Simulation summary

Formula, Symmetry, System, Method, Remark, Result
tetragonal indium antimonate, I4₁/amd, in the unit cell of InPO₄, DFT (r2SCAN), -, mean distance to the nearest neighbour 1.822 Å; mean distance from the Sb site to its 4 nearest neighbours 1.786 Å
hexagonal RuNiMo, P6̄m2, in the unit cell of MoNiCu, DFT (PBEsol), -, mean distance to the nearest neighbour 2.413 Å; mean distance from the Ru site to its 11 nearest neighbours 2.562 Å
chalcopyrite magnesium silicon arsenide, -, +3.6% shear deformation between [001] and [100], DFT (r2SCAN), -, mean distance to the nearest neighbour 2.416 Å; shortest distance from As to its first shell of neighbours 2.347 Å; longest distance from As to its first shell of neighbours 2.630 Å
CoB, Cmcm, +2.25% shear strain between [010] and [100], DFT (r2SCAN), -, mean distance to the nearest neighbour 1.943 Å; shortest distance from B to its first shell of neighbours 1.834 Å; longest distance from B to its first shell of neighbours 2.129 Å
tetragonal Sr₂SeH₂, I4/mmm, +4.5% shear deformation between [110] and [001], DFT (r2SCAN), -, mean distance to the nearest neighbour 2.597 Å; shortest distance from Se to its first shell of neighbours 3.217 Å; longest distance from Se to its first shell of neighbours 3.429 Å
rock salt yttrium(III) nitride, Fm3̄m, +2.4% shear deformation between [001] and [110], hybrid DFT (HSE06), -, mean distance to the nearest neighbour 2.441 Å; shortest distance from N to its first shell of neighbours 2.441 Å; longest distance from N to its first shell of neighbours 2.441 Å
zinc blende beryllium monoxide, -, "(001) biaxial strain, ε_∥ = +3%, ε_⊥ = 0", DFT (r2SCAN), -, mean distance to the nearest neighbour 1.679 Å; shortest distance from Be to its first shell of neighbours 1.679 Å; longest distance from Be to its first shell of neighbours 1.679 Å
rhombohedral KAcSe₂, R3̄m, "(0001) biaxial strain, ε_∥ = -3%, ε_⊥ = 0", DFT (r2SCAN), -, mean distance to the nearest neighbour 3.147 Å; shortest distance from K to its first shell of neighbours 3.309 Å; longest distance from K to its first shell of neighbours 3.309 Å
FeRh4Ge3, P4/mmm, on the lattice of FeCo4Ge3, DFT (PBEsol), -, mean distance to the nearest neighbour 2.454 Å; mean distance from the Rh site to its 14 nearest neighbours 2.641 Å
orthorhombic Cd₂BeTe₃, Cmc2₁, in the unit cell of BeHg₂Te₃, DFT (r2SCAN), -, mean distance to the nearest neighbour 2.581 Å; mean distance from the Cd site to its 4 nearest neighbours 2.837 Å
2H-SnS2, P-3m1, "-4.5% biaxial strain in the (0001) plane, other dimensions held", r2SCAN+D3(BJ), -, mean distance to the nearest neighbour 2.522 Å; shortest distance from Sn to its first shell of neighbours 2.522 Å; longest distance from Sn to its first shell of neighbours 2.522 Å
AlGa3P4, P3m1, +5.4% shear strain between [0001] and [1-100], hybrid DFT (HSE06), -, mean distance to the nearest neighbour 2.355 Å; shortest distance from Ga to its first shell of neighbours 2.352 Å; longest distance from Ga to its first shell of neighbours 2.382 Å
trigonal GaLaSi₂, P3̄m1, in the unit cell of LaAlSi₂, DFT (r2SCAN), -, mean distance to the nearest neighbour 2.631 Å; mean distance from the Ga site to its 4 nearest neighbours 2.503 Å
trigonal Sr₂PI, P3̄m1, in the unit cell of Ba₂PI, DFT (r2SCAN), -, mean distance to the nearest neighbour 3.295 Å; mean distance from the Sr site to its 3 nearest neighbours 3.112 Å
rhombohedral Zn₂HgCd₂Se₅, R3m, in the unit cell of Cd₂HgZn₂S₅, DFT (r2SCAN), -, mean distance to the nearest neighbour 2.428 Å; mean distance from the Se site to its 4 nearest neighbours 2.471 Å
Hg3ZnS2Te2, Pmm2, "+2.4% biaxial strain in the (001) plane, other dimensions held", DFT (r2SCAN), -, mean distance to the nearest neighbour 2.654 Å; shortest distance from S to its first shell of neighbours 2.480 Å; longest distance from S to its first shell of neighbours 2.645 Å
monoclinic CaPN, P2₁/m, in the unit cell of CaAsN, DFT (PBEsol), -, mean distance to the nearest neighbour 1.923 Å; mean distance from the P site to its first shell of neighbours 1.659 Å
AgAlO2, P63/mmc, "+1.5% biaxial strain in the (11-20) plane, other dimensions held", DFT (r2SCAN), -, mean distance to the nearest neighbour 1.982 Å; shortest distance from Al to its first shell of neighbours 1.927 Å; longest distance from Al to its first shell of neighbours 1.945 Å
Sn2S2SeTe, P3m1, on the lattice of Zr2S2SeTe, r2SCAN+rVV10, -, mean distance to the nearest neighbour 2.669 Å; mean distance from the Sn site to its first shell of neighbours 2.638 Å
trigonal Ti₂Nb₃HfN₆, P3m1, in the unit cell of HfNb₃V₂N₆, DFT (r2SCAN), -, mean distance to the nearest neighbour 2.154 Å; mean distance from the Ti site to its 6 nearest neighbours 2.134 Å
orthorhombic Ga₂In₃As₅, Imm2, in the unit cell of In₃Ga₂P₅, DFT (r2SCAN), -, mean distance to the nearest neighbour 2.427 Å; mean distance from the As site to its 4 nearest neighbours 2.481 Å
rhombohedral Sn₄SSeTe₂, R3m, "(112̄0) biaxial strain, ε = +2.4%", DFT (r2SCAN), "doubtful: the cells may differ in a second way, such as a distortion that only some of them made, so their differences needn't come from the stated change", mean distance to the nearest neighbour 2.920 Å; shortest distance from Se to its first shell of neighbours 2.879 Å; longest distance from Se to its first shell of neighbours 3.392 Å
cubic SnTi₃, Pm3̄m, "uniaxial ε_[111] = +1%, ε_⊥ = 0", DFT (r2SCAN), -, mean distance to the nearest neighbour 2.937 Å; shortest distance from Ti to its first shell of neighbours 2.937 Å; longest distance from Ti to its first shell of neighbours 2.957 Å
monoclinic SnCd₂Cs₂Te₄, C2/m, "uniaxial ε_[100] = -3%, ε_⊥ = 0", DFT (r2SCAN), -, mean distance to the nearest neighbour 3.095 Å; shortest distance from Te to its first shell of neighbours 2.763 Å; longest distance from Te to its first shell of neighbours 3.258 Å
PdB, Cmcm, on the lattice of NiB, DFT (r2SCAN), -, mean distance to the nearest neighbour 1.922 Å; mean distance from the Pd site to its 7 nearest neighbours 2.153 Å
Sc2InAlN4, P2/m, "+3.6% uniaxial strain along [100], other dimensions held", DFT (r2SCAN), -, mean distance to the nearest neighbour 2.220 Å; shortest distance from In to its first shell of neighbours 2.273 Å; longest distance from In to its first shell of neighbours 2.308 Å
rhombohedral indium gallium zinc oxide, R3m, "uniaxial ε_[0001] = +2%, ε_⊥ = 0", DFT (r2SCAN), -, mean distance to the nearest neighbour 1.998 Å; shortest distance from Ga to its first shell of neighbours 1.911 Å; longest distance from Ga to its first shell of neighbours 1.995 Å
rhombohedral SnIn₅Ni₆, R32, +0.75% shear deformation between [0001] and [11̄00], DFT (r2SCAN), -, mean distance to the nearest neighbour 2.557 Å; shortest distance from Sn to its first shell of neighbours 2.576 Å; longest distance from Sn to its first shell of neighbours 2.589 Å
Zn2SnSiAs4, I-42m, "+1.6% biaxial strain in the (001) plane, other dimensions held", hybrid DFT (HSE06), -, mean distance to the nearest neighbour 2.454 Å; shortest distance from Si to its first shell of neighbours 2.401 Å; longest distance from Si to its first shell of neighbours 2.401 Å
tetragonal Pd₃La₄O₈, I4/mmm, "(001) biaxial strain, ε_∥ = +1.6%, ε_⊥ = 0", DFT (r2SCAN), -, mean distance to the nearest neighbour 2.250 Å; shortest distance from O to its first shell of neighbours 2.103 Å; longest distance from O to its first shell of neighbours 2.418 Å
trigonal AgYSeS, P3m1, "(0001) biaxial strain, ε_∥ = +1%, ε_⊥ = 0", DFT (r2SCAN), -, mean distance to the nearest neighbour 2.651 Å; shortest distance from Se to its first shell of neighbours 2.585 Å; longest distance from Se to its first shell of neighbours 2.920 Å
C40 tantalum digermanide, -, +0.75% shear deformation between [0001] and [11̄00], DFT (r2SCAN), -, mean distance to the nearest neighbour 2.659 Å; shortest distance from Ta to its first shell of neighbours 2.669 Å; longest distance from Ta to its first shell of neighbours 2.894 Å